Relaxed structures from a DFT study of Cu on Al's site at the Al core of the 30° Shockley partial in AlP (F-43m)

They can include metastable forms and reference structures, such as a clean host or a free molecule. Learned potentials proposed many of the starting structures, and made any amorphous part.

The defect in the dipole's cell (Al287CuP288), relaxed in r2SCAN:
576
Lattice="20.7067 -18.9869 0.9243 19.6401 18.9869 -0.847 0 0 15.4947" pbc="T T T"
P 12.065 9.08 -0.359
Al 14.316 9.871 -0.25
Al 27.743 9.866 -0.305
P 16.601 5.922 -0.195
P 23.323 5.911 -0.161
Al 18.844 6.703 -0.162
Al 25.552 6.701 -0.212
P 18.815 9.074 -0.182
P 25.519 9.07 -0.224
Al 21.053 9.858 -0.176
P 14.338 12.248 -0.237
Al 16.587 13.036 -0.162
Al 23.284 13.016 -0.176
P 21.162 2.752 -0.077
Al 23.391 3.54 -0.096
Al 16.671 3.555 -0.126
P 21.053 12.23 -0.148
P 16.648 15.409 -0.089
P 23.306 15.388 -0.106
Al 18.898 16.21 -0.059
Al 14.697 0.402 0.043
Al 21.288 0.383 0.042
P 12.534 -0.445 0.129
Al 19.193 -2.769 0.165
Al 25.939 -2.769 0.232
Al 12.556 -2.82 0.273
P 28.29 -6.714 0.378
Al 10.359 -6.08 0.447
P 30.549 -3.485 0.376
Al 30.535 -5.873 0.467
P 10.396 -3.754 0.452
P 8.101 -6.763 0.569
Al 5.88 -2.796 0.679
Al 32.814 -2.714 0.768
P 5.93 -0.413 0.811
Al 3.771 0.427 0.912
P 39.775 -0.4 0.998
Al 37.542 0.397 1.035
P 32.978 -0.352 1.111
P 4.087 2.782 1.154
Al 6.362 3.551 1.222
P 6.419 5.922 1.325
Al 33.3 3.608 1.388
P 33.347 5.974 1.445
Al 8.68 6.684 1.502
P 9.252 -0.594 1.612
P 11.03 2.713 1.609
P 31.07 2.925 1.565
Al 28.883 6.763 1.607
P 28.868 9.122 1.621
Al 10.94 9.896 1.557
Al 13.271 3.546 1.725
P 13.215 5.917 1.652
P 26.673 5.925 1.72
Al 15.464 6.707 1.727
P 15.447 9.079 1.698
Al 24.404 9.854 1.721
P 24.396 12.225 1.746
P 17.8 2.759 1.833
P 24.514 2.755 1.848
Al 20.038 3.544 1.849
Al 26.738 3.549 1.775
P 19.968 5.914 1.783
Al 22.204 6.698 1.775
P 22.171 9.07 1.758
Al 17.692 9.866 1.751
P 17.705 12.24 1.776
Al 19.945 13.029 1.796
P 28.984 -0.425 1.897
P 19.996 15.403 1.87
Al 22.233 16.205 1.854
P 15.726 -0.399 2.034
P 22.417 -0.41 1.993
Al 11.359 0.384 1.983
Al 17.951 0.394 1.992
Al 24.639 0.385 1.974
P 18.079 -16.217 2.103
Al 20.314 -15.42 2.074
P 20.325 -3.562 2.111
Al 15.854 -2.768 2.136
Al 22.561 -2.776 2.118
Al 31.048 0.644 2.143
P 20.387 -13.047 2.159
Al 22.628 -12.258 2.171
Al 15.933 -12.239 2.214
P 15.94 -9.869 2.245
P 22.653 -9.885 2.201
Al 18.171 -9.086 2.202
Al 24.897 -9.099 2.246
P 18.15 -6.716 2.189
P 24.889 -6.727 2.222
Al 20.384 -5.931 2.174
P 13.635 -3.571 2.232
P 27.09 -3.565 2.205
Al 29.331 -2.737 2.241
Al 13.676 -5.943 2.268
Al 27.134 -5.933 2.29
Al 9.224 -2.899 2.302
P 29.408 -9.914 2.386
Al 11.467 -9.108 2.375
P 11.454 -6.745 2.409
P 31.665 -6.702 2.432
Al 6.982 -5.983 2.517
Al 33.924 -5.933 2.616
P 6.997 -3.616 2.566
Al 7.24 0.395 2.621
P 33.976 -3.559 2.687
Al 36.244 -2.778 2.782
P 2.738 -0.405 2.855
Al 0.523 0.404 2.896
P 36.455 -0.411 2.969
Al 34.235 0.371 3.032
P 7.543 2.716 3.143
P 34.387 2.76 3.293
Al 32.239 6.745 3.401
Al 9.825 3.461 3.482
Al 30.035 3.676 3.547
P 9.818 5.854 3.466
P 29.994 6.027 3.537
P 12.065 9.077 3.515
Al 12.063 6.691 3.567
P 25.526 9.08 3.65
Al 14.316 9.868 3.624
Al 27.751 9.882 3.571
P 14.337 12.244 3.639
P 14.407 2.753 3.701
P 27.858 2.758 3.712
P 16.595 5.914 3.679
P 23.328 5.916 3.713
Al 18.839 6.702 3.711
Al 25.558 6.708 3.658
P 18.815 9.074 3.69
Al 21.054 9.863 3.697
P 21.063 12.238 3.723
Al 16.586 13.029 3.715
Al 23.298 13.029 3.696
P 21.169 2.755 3.797
Al 16.658 3.543 3.751
Al 23.397 3.545 3.776
P 16.642 15.402 3.794
P 23.353 15.408 3.764
Al 18.889 16.204 3.819
P 19.093 -0.404 3.927
P 25.75 -0.409 3.939
Al 14.541 0.393 3.937
Al 21.312 0.388 3.92
Al 27.973 0.372 3.872
P 21.428 -16.211 4.004
Al 23.675 -15.415 4.02
Al 19.206 -2.772 4.041
P 12.28 -0.409 4.048
Al 16.968 -15.422 4.055
P 17.038 -13.044 4.136
P 23.75 -13.043 4.11
Al 19.27 -12.253 4.103
P 19.288 -9.878 4.136
Al 21.527 -9.091 4.135
P 21.512 -6.719 4.119
Al 17.033 -5.932 4.128
Al 23.754 -5.936 4.145
P 16.981 -3.563 4.069
P 23.7 -3.566 4.076
Al 25.941 -2.771 4.112
Al 26 -12.258 4.176
P 26.034 -9.881 4.195
Al 14.827 -9.092 4.193
P 14.807 -6.725 4.188
P 28.298 -6.703 4.25
P 30.572 -3.463 4.242
Al 12.492 -2.775 4.152
P 12.602 -9.884 4.28
Al 28.285 -9.09 4.299
Al 10.305 -5.919 4.329
Al 30.544 -5.864 4.336
P 10.257 -3.511 4.341
P 8.094 -6.737 4.445
Al 5.954 -2.792 4.546
Al 32.867 -2.754 4.631
P 6.221 -0.415 4.637
Al 3.953 0.395 4.756
Al 31.133 0.647 4.753
P 39.752 -0.407 4.888
Al 37.541 0.401 4.935
P 33.205 -0.427 5.015
P 4.116 2.764 5.017
Al 6.38 3.54 5.078
P 6.427 5.916 5.187
Al 33.343 3.628 5.258
P 33.362 5.987 5.323
Al 8.684 6.685 5.368
Al 10.941 9.898 5.429
P 10.984 2.683 5.509
P 31.14 2.9 5.468
P 13.203 5.898 5.529
Al 28.885 6.759 5.489
P 28.869 9.118 5.496
Al 13.246 3.521 5.609
Al 26.736 3.552 5.635
P 26.674 5.926 5.591
Al 15.455 6.696 5.601
Al 22.202 6.7 5.646
P 15.444 9.07 5.571
P 22.168 9.07 5.631
Al 17.69 9.86 5.624
Al 24.4 9.852 5.593
P 17.707 12.234 5.649
P 24.389 12.221 5.624
P 17.803 2.76 5.703
P 24.516 2.755 5.721
Al 20.039 3.546 5.719
P 19.967 5.915 5.655
Al 19.947 13.027 5.667
P 20.003 15.402 5.738
Al 22.239 16.209 5.715
P 15.741 -0.405 5.845
P 29.211 -0.348 5.818
Al 17.959 0.394 5.835
Al 20.315 -15.413 5.949
P 22.427 -0.407 5.88
Al 24.651 0.387 5.864
P 18.079 -16.213 5.978
P 20.387 -13.04 6.032
Al 22.627 -12.246 6.045
P 20.33 -3.559 5.992
Al 15.853 -2.773 5.992
Al 22.566 -2.774 5.997
Al 15.948 -12.23 6.089
P 15.945 -9.863 6.125
P 22.657 -9.874 6.074
Al 18.176 -9.082 6.079
Al 24.903 -9.088 6.122
P 18.153 -6.712 6.069
P 24.902 -6.713 6.095
Al 13.679 -5.95 6.124
Al 20.388 -5.928 6.052
P 13.636 -3.58 6.063
P 27.125 -3.539 6.075
Al 29.371 -2.7 6.115
Al 11.236 0.374 6.067
Al 11.469 -9.115 6.215
P 11.456 -6.753 6.212
Al 27.15 -5.916 6.163
P 29.409 -9.913 6.256
P 31.665 -6.698 6.304
Al 6.975 -5.99 6.404
Al 9.194 -2.893 6.404
Al 33.927 -5.945 6.499
P 6.973 -3.629 6.479
P 33.98 -3.572 6.579
Al 36.247 -2.78 6.668
P 2.771 -0.399 6.663
Al 0.553 0.405 6.735
Al 7.115 0.417 6.71
P 36.462 -0.409 6.88
Al 34.265 0.431 6.939
P 7.503 2.752 7.039
P 9.204 -0.584 7.082
P 34.411 2.794 7.177
P 9.81 5.868 7.341
Al 32.241 6.76 7.277
Al 9.8 3.48 7.369
Al 30.024 3.632 7.407
P 30.009 5.992 7.409
Al 12.06 6.694 7.44
P 12.064 9.08 7.388
Al 27.741 9.868 7.443
Al 25.55 6.701 7.532
P 25.517 9.07 7.522
Al 14.318 9.862 7.499
P 14.343 12.236 7.517
P 14.43 2.757 7.571
P 27.843 2.783 7.589
Al 23.392 3.544 7.648
Al 16.668 3.556 7.62
P 16.599 5.923 7.552
P 23.321 5.913 7.586
Al 18.841 6.705 7.585
P 18.813 9.075 7.566
Al 21.051 9.86 7.571
P 21.051 12.231 7.6
Al 16.592 13.027 7.59
Al 23.283 13.017 7.572
P 23.304 15.389 7.642
Al 28.037 0.425 7.723
P 21.163 2.754 7.669
P 16.657 15.4 7.67
Al 18.907 16.206 7.694
P 19.061 -0.399 7.803
P 25.818 -0.398 7.805
Al 14.694 0.402 7.79
Al 21.292 0.386 7.795
P 21.437 -16.209 7.871
Al 16.998 -15.41 7.94
Al 23.685 -15.415 7.882
P 16.964 -3.555 7.944
P 23.718 -3.556 7.949
Al 19.194 -2.767 7.914
P 12.531 -0.445 7.876
P 17.047 -13.036 8.014
P 23.754 -13.043 7.975
Al 26.006 -12.266 8.044
Al 19.279 -12.246 7.98
P 19.296 -9.873 8.01
Al 21.534 -9.086 8.01
P 21.522 -6.714 7.993
Al 17.024 -5.926 8.003
Al 23.764 -5.928 8.019
Al 12.555 -2.82 8.02
Al 25.964 -2.766 7.985
P 26.035 -9.886 8.067
Al 14.818 -9.084 8.069
P 14.792 -6.713 8.065
P 28.295 -6.705 8.125
P 30.559 -3.474 8.124
P 12.584 -9.859 8.155
Al 28.285 -9.094 8.172
Al 10.358 -6.08 8.194
Al 30.542 -5.876 8.215
P 10.395 -3.754 8.198
P 8.099 -6.762 8.317
Al 5.879 -2.795 8.426
Al 32.842 -2.776 8.51
P 5.929 -0.411 8.56
Al 3.771 0.428 8.662
P 33.11 -0.405 8.838
P 39.814 -0.406 8.758
Al 37.598 0.402 8.813
P 4.085 2.783 8.901
Al 6.361 3.551 8.969
P 6.418 5.922 9.072
Al 33.367 3.629 9.153
P 33.358 5.987 9.195
Al 8.679 6.684 9.249
Al 10.94 9.895 9.304
P 9.251 -0.593 9.358
P 11.029 2.713 9.357
P 31.126 2.932 9.369
P 13.214 5.917 9.399
Al 28.884 6.759 9.355
P 15.446 9.078 9.45
P 28.869 9.119 9.364
Al 31.158 0.637 9.469
Al 13.27 3.546 9.473
Al 26.727 3.559 9.532
P 19.965 5.915 9.529
P 26.672 5.93 9.463
Al 15.463 6.706 9.477
Al 22.201 6.701 9.521
P 22.169 9.071 9.505
Al 17.691 9.864 9.501
Al 24.402 9.856 9.467
P 17.705 12.237 9.53
P 24.395 12.226 9.492
Al 19.945 13.027 9.547
P 17.798 2.76 9.579
P 24.512 2.755 9.59
Al 20.034 3.546 9.594
P 19.998 15.401 9.625
Al 22.234 16.204 9.606
P 22.442 -0.405 9.735
Al 11.357 0.384 9.73
Al 17.946 0.395 9.737
Al 24.672 0.388 9.726
Al 20.329 -15.414 9.826
P 15.723 -0.399 9.78
P 29.117 -0.386 9.75
P 18.096 -16.21 9.861
P 20.394 -13.041 9.907
Al 22.634 -12.252 9.919
P 22.659 -9.878 9.949
Al 18.177 -9.082 9.95
P 18.154 -6.712 9.936
Al 20.39 -5.927 9.922
P 20.333 -3.557 9.857
Al 15.853 -2.768 9.883
Al 22.57 -2.772 9.867
Al 15.947 -12.231 9.965
P 15.944 -9.864 9.993
Al 24.904 -9.091 9.995
P 24.9 -6.715 9.97
Al 13.675 -5.943 10.015
Al 27.147 -5.921 10.042
P 13.634 -3.571 9.978
P 27.119 -3.543 9.958
Al 9.223 -2.899 10.049
Al 29.377 -2.753 10.03
P 29.407 -9.915 10.133
Al 11.468 -9.108 10.122
P 11.454 -6.745 10.154
P 31.663 -6.703 10.182
Al 6.98 -5.981 10.264
P 6.996 -3.615 10.313
Al 33.924 -5.944 10.368
P 33.975 -3.574 10.446
Al 7.24 0.395 10.369
Al 36.241 -2.784 10.535
P 2.745 -0.406 10.61
P 36.46 -0.413 10.714
Al 0.532 0.403 10.662
Al 34.259 0.404 10.836
P 7.542 2.716 10.891
P 34.407 2.785 11.066
Al 9.824 3.46 11.229
P 9.818 5.854 11.213
Al 32.241 6.749 11.16
P 29.999 6.018 11.275
Al 12.063 6.691 11.315
P 12.064 9.077 11.263
Al 27.751 9.883 11.314
P 14.407 2.753 11.448
Al 30.008 3.667 11.364
P 16.594 5.913 11.428
Al 25.554 6.712 11.406
P 18.815 9.073 11.44
P 25.524 9.083 11.394
Al 14.314 9.87 11.376
Al 21.055 9.862 11.446
P 14.332 12.248 11.396
Al 23.299 13.028 11.445
P 21.164 2.756 11.539
P 27.831 2.776 11.465
Al 16.658 3.543 11.498
Al 23.391 3.547 11.52
P 23.326 5.918 11.457
Al 18.839 6.701 11.46
P 21.064 12.236 11.473
Al 16.582 13.032 11.466
P 16.634 15.405 11.55
P 23.355 15.406 11.514
Al 18.883 16.203 11.571
P 19.09 -0.404 11.666
P 25.79 -0.399 11.681
Al 14.54 0.393 11.684
Al 21.309 0.388 11.655
Al 28.02 0.413 11.726
P 21.431 -16.211 11.759
Al 16.986 -15.412 11.816
Al 23.677 -15.415 11.771
P 16.981 -3.563 11.814
P 23.709 -3.56 11.822
Al 19.207 -2.771 11.785
P 12.279 -0.409 11.795
P 17.045 -13.036 11.889
P 23.75 -13.044 11.859
Al 25.999 -12.259 11.924
Al 19.277 -12.247 11.853
P 19.292 -9.873 11.884
P 26.032 -9.883 11.943
Al 14.827 -9.09 11.942
Al 21.53 -9.087 11.882
P 14.807 -6.723 11.935
P 21.516 -6.715 11.866
Al 17.034 -5.931 11.875
Al 23.758 -5.931 11.894
Al 12.492 -2.775 11.899
Al 25.953 -2.764 11.87
P 12.601 -9.881 12.026
Al 28.282 -9.094 12.047
P 28.293 -6.71 12.001
P 30.564 -3.486 12.016
Al 10.306 -5.919 12.076
Al 30.537 -5.873 12.092
P 10.257 -3.51 12.087
P 8.094 -6.736 12.189
Al 5.955 -2.793 12.295
Al 32.846 -2.712 12.371
P 6.224 -0.416 12.387
Al 3.956 0.394 12.51
P 33.006 -0.379 12.628
P 39.733 -0.407 12.642
Al 37.513 0.395 12.703
P 4.118 2.763 12.767
Al 6.381 3.539 12.826
P 6.427 5.915 12.934
Al 33.285 3.636 13.022
Cu 31.095 0.648 13.105
P 33.362 5.998 13.075
Al 8.683 6.684 13.116
P 31.115 2.867 13.207
Al 28.885 6.762 13.233
P 28.868 9.122 13.236
Al 10.94 9.897 13.178
P 10.985 2.683 13.257
P 13.203 5.898 13.277
P 26.669 5.935 13.336
Al 15.455 6.697 13.35
P 15.443 9.071 13.32
Al 24.402 9.851 13.342
P 17.804 2.759 13.45
Al 13.247 3.521 13.357
Al 26.715 3.563 13.398
P 19.968 5.914 13.403
Al 22.204 6.698 13.395
P 22.17 9.068 13.379
Al 17.69 9.861 13.372
P 17.706 12.235 13.397
P 24.391 12.219 13.371
Al 19.947 13.027 13.415
P 24.499 2.755 13.462
Al 20.04 3.544 13.466
P 20.002 15.401 13.486
Al 22.238 16.208 13.463
P 15.741 -0.405 13.591
P 22.41 -0.41 13.61
P 29.183 -0.373 13.615
Al 17.959 0.393 13.579
Al 24.631 0.383 13.59
P 18.078 -16.218 13.737
Al 20.311 -15.417 13.703
P 20.327 -3.56 13.736
Al 15.854 -2.773 13.739
Al 22.562 -2.776 13.741
P 20.385 -13.044 13.782
Al 22.624 -12.251 13.794
Al 15.944 -12.226 13.841
P 22.651 -9.879 13.823
Al 18.176 -9.08 13.827
P 18.152 -6.711 13.815
P 24.891 -6.725 13.844
Al 20.386 -5.929 13.798
P 13.636 -3.579 13.81
P 27.105 -3.562 13.83
Al 11.238 0.374 13.815
P 15.945 -9.859 13.873
Al 24.897 -9.096 13.87
Al 13.679 -5.949 13.872
Al 27.136 -5.929 13.915
Al 29.34 -2.692 13.88
P 29.408 -9.915 14.004
Al 11.468 -9.113 13.964
P 11.456 -6.752 13.959
P 31.662 -6.704 14.056
Al 6.977 -5.992 14.151
Al 33.913 -5.919 14.247
P 6.975 -3.63 14.227
Al 9.196 -2.894 14.151
P 33.951 -3.544 14.328
Al 36.215 -2.762 14.412
P 2.764 -0.399 14.411
Al 0.542 0.402 14.484
Al 7.118 0.416 14.459
P 36.343 -0.388 14.609
Al 34.082 0.419 14.626
P 9.207 -0.584 14.83
P 7.504 2.752 14.787
P 34.373 2.78 14.918
Al 32.227 6.76 15.025
Al 9.801 3.48 15.117
Al 30.008 3.639 15.108
P 9.811 5.868 15.089
P 29.993 6.007 15.154
Al 12.06 6.695 15.188
P 14.432 2.757 15.319
P 27.822 2.773 15.322
Al 27.95 0.395 15.423
P 19.058 -0.401 15.548
P 25.734 -0.408 15.54
P 21.436 -16.213 15.622
Al 23.684 -15.418 15.631
Al 16.957 -15.423 15.684
P 23.752 -13.046 15.723
Al 19.268 -12.254 15.728
P 21.512 -6.722 15.74
P 16.962 -3.556 15.691
P 23.699 -3.568 15.695
P 17.037 -13.045 15.761
Al 26.004 -12.27 15.792
P 19.29 -9.88 15.758
P 26.032 -9.892 15.815
Al 14.815 -9.084 15.817
Al 21.527 -9.093 15.758
P 14.791 -6.713 15.813
Al 17.023 -5.927 15.75
Al 23.753 -5.937 15.766
P 12.581 -9.856 15.904
Al 28.282 -9.098 15.919
